Simulation summary

According to rev-vdW-DF2, BiSn$_{5}$Se$_{6}$ (P$\bar{1}$, triclinic) has a density of 6.48 g/cm³, an energy above competing phases of 37 meV/atom and a states at Fermi level of 0.23 per eV per atom.
At the HSE06 level, Sc$_{2}$Al$_{2}$C$_{3}$ (R$\bar{3}$m, rhombohedral) shows a volume of 12.0 Å³ per atom.
At the r²SCAN level, TiW$_{10}$Mo$_{3}$S (P4/nmm, tetragonal) shows a net magnetic moment of 0.00 μB per atom.
At the r²SCAN+U level, FeAlCrO4 (P4122) shows a formation energy of -2.52 eV per atom.
At the r²SCAN level, the (111) surface of Li2CuZn (Fm-3m) shows a surface energy of 0.75 J/m².
According to r²SCAN, Nb3VO10 (P21/c) has a formation energy of -2.77 eV per atom.
At the r²SCANh level, Ag$_{15}$CuNbP$_{15}$N$_{32}$ (P1, triclinic) shows a calculated band gap of 2.80 eV.
At the r²SCAN+U level, Rb$_{6}$Fe$_{6}$SnSi$_{17}$O$_{48}$ (P1, triclinic) shows a density of 3.10 g/cm³ and an energy above competing phases of 27 meV/atom.